Computed values

We ran HSE06 on Fr2K(CO3)2 (C2/m) and found that its sizes of the largest moments within atomic spheres (O) is 0.11 μB. When C<sub>26</sub>H<sub>18</sub>Mn<sub>4</sub>N<sub>20</sub>O<sub>10</sub> (P-1) is calculated with r²SCAN+rVV10, the states at the Fermi level per eV per atom of its element (Mn 3d) is 0.72, the states at the Fermi level per eV per atom of its element (C 2p) is 0.12, the states at the Fermi level per eV per atom of its element (O 2p) is 0.082, the states at the Fermi level per eV per atom of its element (N 2p) is 0.12 and the states at the Fermi level per eV per atom of its element (H 1s) is 0.00. We ran r2SCAN on La3Ir2Pd2Si4 (Immm) and found that its states at Fermi level with spin-orbit coupling is 0.61 per eV per atom. When Cu<sub>6</sub>Au<sub>5</sub>In (Cmmm) is calculated with r2SCAN, the bulk modulus is 146 GPa.